Calculated properties

- OH-terminated amorphous SiO2 (4.1 OH nm⁻²), reaction Ru(tmm)(CO)3 → Ru(tmm)(CO)2* + CO (Ru(tmm)(CO)3 = tricarbonyl(trimethylenemethane)ruthenium) at a full inhibitor layer of butanoic acid (bound by nPrCOOH + OH* → C4H7O2* + H2O; 3.4 per nm²), 1.45 nm² surface unit cell, gas-phase pressure of 10 Pa: transition-state theory on rev-vdW-DF2//r2SCAN+rVV10 (remark: not checked against measurements; one patch of a glass that a learned potential made; the separated products may be too high; the slab has a lower form; with estimated vibrations) Arrhenius activation energy for desorption of the gaseous product at 250 °C 0.24 eV, decadic logarithm of the rate constant for release of the gaseous product from the surface in s⁻¹ at 250 °C 12.8
- amorphous Si3N4 with F and NH surface densities of 4.3 and 4.3 nm⁻², respectively, reaction N-H* + SiMe3(NMe2) → N-SiMe3* + HNMe2 (SiMe3(NMe2) = (dimethylamino)trimethylsilane), 1.16 nm² surface unit cell, gas-phase pressure of 10 Pa: transition-state theory on ωB97M-V//r2SCAN+rVV10 (remark: not checked against measurements; its edge-sharing tetrahedra may be unusually reactive; one patch of a glass that a learned potential made; the slab has a lower form) Arrhenius activation energy for desorption of the gaseous product at 250 °C 0.38 eV, decadic logarithm of the rate constant for release of the gaseous product from the surface in s⁻¹ at 250 °C 12.3
- OH-terminated amorphous Al2O3 (7.2 OH nm⁻²), reaction O-H* + MoO2Cl2 → O-MoO2Cl* + HCl at a full inhibitor layer of butyltrihydroxysilane (bound by Si(nBu)(OH)3 + OH* → SiC4H11O3* + H2O; 3.6 per nm²), less one molecule per cell,, 1.11 nm² surface unit cell, gas-phase pressure of 10 Pa: transition-state theory on HSE06-D3(BJ)//r2SCAN+rVV10 (remark: not checked against measurements; one patch of a glass that a learned potential made; the separated products may be too high; the slab has a lower form; with estimated vibrations) Arrhenius activation energy for desorption of the gaseous product at 400 °C 0.26 eV, decadic logarithm of the rate constant for release of the gaseous product from the surface in s⁻¹ at 400 °C 13.1
- OH-terminated amorphous HfO2 (6.7 OH nm⁻²), reaction [C4H4N]* + HfCp(NMe2)3 → NMe2* + [C4H4N]Hf(C5H5)(NMe2)2 (HfCp(NMe2)3 = (cyclopentadienyl)tris(dimethylamido)hafnium) at a full inhibitor layer of pyrrole (bound by pyrrole + OH* → C4H4N* + H2O; 3.3 per nm²), 1.19 nm² surface unit cell, gas-phase pressure of 10 Pa: transition-state theory on HSE06-D3(BJ)//r2SCAN+rVV10 (remark: not checked against measurements; one patch of a glass that a learned potential made; with estimated vibrations) Arrhenius activation energy for desorption of the gaseous product at 250 °C 1.16 eV, decadic logarithm of the rate constant for release of the gaseous product from the surface in s⁻¹ at 250 °C 10.0